DFT results

crystal & system & method & remark & result \\
\hline
bare tetragonal W2N(001), of the β-Mo2N type & reaction aniline → C6H6N* + H* (by C-H scission, on the surface's metal atoms), 1.46 nm² cell & r2SCAN+rVV10 & the slab has a lower form & transition-state Bader charge of the reacting W atom 1.19 e; transition-state Bader charge of the reacting C atom -0.36 e; transition-state Bader charge of the reacting H atom -0.20 e \\
CH on Mo(110) & - & RPBE//rev-vdW-DF2 & the same calculation in rev-vdW-DF2 missed its lab check & formation energy with CH₄(g) and H₂(g) as reference states 0.54 eV \\